* KLaGeSe4 (space group P21, #4): a fit to the RPA's screening (on r2SCAN's bands) reciprocal screening length 1.19 Å⁻¹
* SrAl2Se4 (space group Cccm): a fit to the RPA's screening (on r2SCAN's bands) reciprocal screening length 1.18 Å⁻¹
* bismuth sulfide chloride (space group R-3m, #166): a fit to the RPA's screening (on r2SCAN's bands) reciprocal screening length 1.22 Å⁻¹
* Zn2HfTiN4 (space group Pm, #6): a fit to the RPA's screening (on r2SCAN's bands) reciprocal screening length 1.47 Å⁻¹
* ZnBeS2 (space group Pmc21): a fit to the RPA's screening (on r2SCAN's bands) reciprocal screening length 1.31 Å⁻¹
* Ca2PbI6 (space group P-31m): a fit to the RPA's screening (on r2SCAN's bands) reciprocal screening length 1.14 Å⁻¹
* ZnSc2S4 thiospinel: a fit to the RPA's screening (on r2SCAN's bands) reciprocal screening length 1.29 Å⁻¹
* Na2MgCl4 (space group Pbam, #55): a fit to the RPA's screening (on r2SCAN's bands) reciprocal screening length 1.27 Å⁻¹
* lead(IV) oxide (space group P-3m1, #164): a fit to the RPA's screening (on r2SCAN's bands) reciprocal screening length 1.33 Å⁻¹
* HfSnO4 (space group Cmmm): a fit to the RPA's screening (on r2SCAN's bands) reciprocal screening length 1.45 Å⁻¹
* Li7Mg2Ga7O16 (space group P2/m, #10): a fit to the RPA's screening (on r2SCAN's bands) reciprocal screening length 1.46 Å⁻¹
* LuOAt (space group P4/nmm, #129): a fit to the RPA's screening (on r2SCAN's bands) reciprocal screening length 1.31 Å⁻¹
* CdI2-type MgI2 (space group P-3m1): a fit to the RPA's screening (on r2SCAN's bands) reciprocal screening length 1.18 Å⁻¹
* kesterite silver zinc tin sulfide: a fit to the RPA's screening (on r2SCAN's bands) reciprocal screening length 1.24 Å⁻¹
* HgZnSeS (space group P3m1, #156): a fit to the RPA's screening (on r2SCAN's bands) reciprocal screening length 1.22 Å⁻¹
* Hg2GeO4 (space group Fddd, #70): a fit to the RPA's screening (on r2SCAN's bands) reciprocal screening length 1.36 Å⁻¹
* potassium trichlorostannate (space group Cmc21, #36): a fit to the RPA's screening (on r2SCAN's bands) reciprocal screening length 1.21 Å⁻¹
* CsAlSe2 (space group C2/c): a fit to the RPA's screening (on r2SCAN's bands) reciprocal screening length 1.14 Å⁻¹
* Ba2InSbTe5 (space group Cmc21, #36): a fit to the RPA's screening (on r2SCAN's bands) reciprocal screening length 1.15 Å⁻¹
* Rb4K4I7Br (space group P-43m, #215): a fit to the RPA's screening (on r2SCAN's bands) reciprocal screening length 1.18 Å⁻¹
* CuI (space group F-43m): a fit to the RPA's screening (on r2SCAN's bands) reciprocal screening length 1.24 Å⁻¹
* BaMg2Bi2 (space group P-3m1): a fit to the RPA's screening (on r2SCAN's bands) reciprocal screening length 1.09 Å⁻¹
* Na5C2H3Cl5 (space group P2/m, #10): a fit to the RPA's screening (on r2SCAN's bands) reciprocal screening length 1.26 Å⁻¹